DFT results

crystal, symmetry, case, theory, remark, computed band gap [eV], measured
Se₂Sn, C222₁, -, hybrid DFT (HSE06), -, 1.8, Se2Sn (P-3m1): band gap 1.03 eV
AuMgSe₄Zn₂, I-42m, +2.4% (001) biaxial strain, rMGGAC, -, 0.0, -
BaO₂Sr, I4₁/amd, -, DFT-LDA, -, 2.3, -
Mo₂NbTa₃, P4/mmm, -, HISS, -, 0.0, -
AgCaSi₂Zn, I-4m2, -, HISS, -, 0.0, -
BiS₄Sb₃Te₂, Cm, -, HSE06+D3(BJ), -, 0.8, -
La3Au3SbAs2H3, R3, -, PBEsol+D3(BJ), -, 0.4, -
KCa2InI6, R3, -, hybrid DFT (HSE06), -, 4.0, -
As₂Mg₂Sr, P-3m1, +4.5% [0001] uniaxial strain, B3LYP, -, 2.6, -
As₂LaNiPd, I-4m2, +1% (110) biaxial strain, hybrid DFT (HSE06), -, 0.0, -
AlMoNSi, P6₃mc, -, MS2, -, 0.0, -
GeSi₅Sn₂, Pmm2, -, hybrid DFT (HSE06), -, 0.6, -
As₄B₂In₃N, R3m, -, optB86b-vdW, -, 0.0, -
ScPt2Pb, Fm-3m, on the lattice of ScCo2Pb, rMS-RPBEl, -, 0.0, -
MnZnGe, P4/nmm, -, HISS, not the ground state, 0.0, -
Ba₂CdO₆W, I4/m, at p = 6 GPa, N12-SX, -, 4.8, -